First-principles data

* CaGaN (P4/nmm): r²SCAN formation energy -0.86 eV per atom
* LiReGa2 (I4/mmm): r²SCAN formation energy -0.10 eV per atom
* LuYS3 (Imm2): r²SCAN+rVV10 formation energy -2.36 eV per atom
* Mg3GaH (Pm-3m): r²SCAN formation energy -0.03 eV per atom
* Zr2Nb5Zn (P4/mmm): r²SCAN formation energy -0.06 eV per atom
* Pd2AsI2 (R3m): PBE formation energy -0.24 eV per atom
* scheelite-type silver pertechnetate: r²SCAN formation energy -1.23 eV per atom
* KLiPb2Te3 (R3m): r²SCAN formation energy -0.81 eV per atom
* magnesium nitride chloride (R-3m): r²SCAN formation energy -1.37 eV per atom
* AgGaSiSe4 (I-4): r²SCAN formation energy -0.49 eV per atom
* Ti3O4F2 (P4/mmm): PBEsol formation energy -3.15 eV per atom
* SrHg6Te (Cmcm): r²SCAN+rVV10 formation energy -0.45 eV per atom